Simulation summary

Q: What does SevenNet-0 (machine-learned potential) give for trigonal CaGeSeO₆ (P312, No. 149)?
A: The E_f is -1.63 eV atom⁻¹.